Formula, Symmetry, Method, Result
ordered Si0.5Ge0.25Sn0.25, P-4m2, r²SCAN, lattice parameter along the a axis 4.081 Å; c-axis length 5.801 Å; mass per unit volume 4.254 g cm⁻³; average nearest-neighbor distance 2.474 Å; smallest first-neighbour distance of silicon 2.443 Å; longest Si bond length in the first coordination shell 2.567 Å
rock-salt ScS, -, r²SCAN, density of states N(E) averaged over approximately E_F ± 0.2 eV 0.516 states/eV per atom; mean Fermi speed 7.480 10⁵ m/s; polarization-averaged intraband plasma energy 6.685 eV; orientationally averaged ρλ figure of merit 8.672 10⁻¹⁶ Ω m²